| Formula | Case | Theory | Remark | Result |
|---|---|---|---|---|
| OH-terminated amorphous HfO2 (6.7 OH nm⁻²) | reaction C6H6N* + H2 → aniline + H* at a full inhibitor layer of aniline (bound by aniline + OH* → C6H6N* + H2O; 4.2 per nm²), 1.19 nm² surface unit cell | r2SCAN+rVV10 | one patch of a glass that a learned potential made | qB(reacting Hf, TS) from Bader charge analysis 2.66 e; qB(reacting N, TS) from Bader charge analysis -1.29 e |
| α-cristobalite SiO2(101) with 4.9 single silanols per nm² | reaction O-Hf(C5H5)(NMe2)2* + H2O + H2O → O-Hf(C5H5)(NMe2)(OH)* + HNMe2 + H2O (co-reactant's ligand exchange; following O-H* + HfCp(NMe2)3 → O-Hf(C5H5)(NMe2)2* + HNMe2; the grafted Hf is bonded to one O of the surface), 1.63 nm² cell | r2SCAN+rVV10 | - | net charge of the reacting Hf atom from Bader analysis of the transition state 2.50 e; net charge of the reacting N atom from Bader analysis of the transition state -1.22 e |